With DFT (PBEsol), we obtain for ordered W0.5Mo0.5O2 (100) (#65) (13.9 Å thick layer) an average DOS within approximately ±0.2 eV of the Fermi level of 0.396 states/eV per atom.

With DFT (PBE), we obtain for HfIrSi2 (100) (#31) (6.1 Å thick layer) an average DOS within approximately ±0.2 eV of the Fermi level of 0.508 states/eV per atom.

Calculations on 211 MAX phase Zr2CAl (10-10) (14.2 Å thick layer) with DFT (r2SCAN) yield an average DOS within approximately ±0.2 eV of the Fermi level of 0.468 states/eV per atom.

With DFT (PBEsol), we obtain for a (001)-oriented slab of elemental silver (Ag) (≈8 Å thick, Ag → Co substitution at the outermost Ag sites) an average DOS within approximately ±0.2 eV of the Fermi level of 1.617 states/eV per atom, a spin polarization near EF of -82.39 % and a highest spin magnetic moment among all atomic sites of 1.924 μB.

With DFT (PBE), we obtain for a (11-20)-oriented slab of MgBi (≈9 Å thick, Mg → Pb substitution at the outermost Mg sites) an average DOS within approximately ±0.2 eV of the Fermi level of 0.469 states/eV per atom.

With DFT (LDA), we obtain for a nanosheet of MoPI (#186) (3-layer) an average DOS within approximately ±0.2 eV of the Fermi level of 0.391 states/eV per atom.

Calculations on hexagonal europium sesquioxide (0001) (11.9 Å thick layer) with DFT (PBE) yield an average DOS within approximately ±0.2 eV of the Fermi level of 1.547 states/eV per atom, a spin polarization near EF of 100 % and a highest spin magnetic moment among all atomic sites of 6.089 μB.

Calculations on a sheet of HfPtS2Te2 (Pm) (2 layers) with DFT (PBEsol) yield an average DOS within approximately ±0.2 eV of the Fermi level of 0.254 states/eV per atom.

With DFT (PBEsol), we obtain for the (001) surface of MnNi2Ge2 (Cmcm) (9.9 Å film) an average DOS within approximately ±0.2 eV of the Fermi level of 0.609 states/eV per atom, a spin polarization near EF of -9.20 % and a highest spin magnetic moment among all atomic sites of 3.230 μB.

Calculations on ordered Hf0.5Ti0.5N (#123) with DFT (LDA) yield an average DOS within approximately ±0.2 eV of the Fermi level of 0.381 states/eV per atom and an average Fermi velocity of 7.805 10⁵ m/s.

Calculations on BaCu (#194) with PBE+D3(BJ) yield an average DOS within approximately ±0.2 eV of the Fermi level of 0.599 states/eV per atom.

With DFT (PBE), we obtain for Co (Fm-3m) (remark: doubtful) an average DOS within approximately ±0.2 eV of the Fermi level of 2.262 states/eV per atom and an average Fermi velocity of 3.023 10⁵ m/s.

Calculations on PtSeTe (Cm) with DFT (PBEsol) yield an average DOS within approximately ±0.2 eV of the Fermi level of 0.376 states/eV per atom.

With DFT (PBEsol), we obtain for TiCoSi (10-10) (#189) (20.6 Å thick layer) an average DOS within approximately ±0.2 eV of the Fermi level of 0.861 states/eV per atom.

With DFT (PBE), we obtain for TiMoN2 (#187) an average DOS within approximately ±0.2 eV of the Fermi level of 0.341 states/eV per atom and an average Fermi velocity of 2.088 10⁵ m/s.

Calculations on TiTa2Si6 (001) (#21) (6.6 Å thick layer) with DFT (PBE) yield an average DOS within approximately ±0.2 eV of the Fermi level of 0.948 states/eV per atom.